First-principles data

We ran HSE06 on a substitutional vanadium impurity at the silicon site in 4H-CSi (4H polytype, charge 0, spin 1/2, on the quasi-cubic site of Si, about Cs symmetry, nucleus: Si with 4 C at 1.87 to 1.90 Å, 3.07 Å from the atom with the most spin, mean of 2 alike) and found that its N↑ − N↓ in the atom's Voronoi cell is 0.007 electrons, its integrated s spin density inside the atomic PAW sphere is 0.003 electrons and its p-projected spin magnetization within the atom's PAW sphere is 0.004 electrons.

When a S_O-N_O pair in monoclinic HfO2 (charge 0, spin 1/2, on the O site with 4 Hf at a mean 2.20 Å and the O site with 3 Hf at a mean 2.08 Å, about C1 symmetry, nucleus: Hf with 6 O at 2.04 to 2.25 Å and 1 N at 2.33 Å, 2.33 Å from the atom with the most spin) is calculated with PBEsol on HSE06 geometries (remark: this charge is never the stable one), the N↑ − N↓ in the atom's Voronoi cell is 0.038 electrons.